Compound & Case & Theory & Remark & Result \\
\hline
Ga$_2$O$_3$ (amorphous) & O atom (bonded to 3 Ga; 3.91 Å from the defect) at an O vacancy (charge 0; the missing O was bonded to 3 Ga; nearest metals Ga at 1.3 Å, Ga at 1.7 Å, Ga at 2.4 Å, Ga at 3.3 Å and Ga at 3.7 Å) & r2SCAN meta-GGA & not checked against measurements; a learned potential made the glass; with the core hole its sign may differ & initial-state chemical shift of the O 1s binding energy from its mean in the defect-free film -0.51 eV; change in the atom's initial-state O 1s binding energy on introducing the defect -0.05 eV \\
the gas-phase dissociative ionization e⁻ + RhCp(CO)(N2) → RhCp(CO) + N2⁺ + 2 e⁻ & - & PBE0-D3(BJ)//ωB97X-D3(BJ) & not checked against measurements; a ground state's spin is unsure & thermochemical onset at 0 K 16.89 eV \\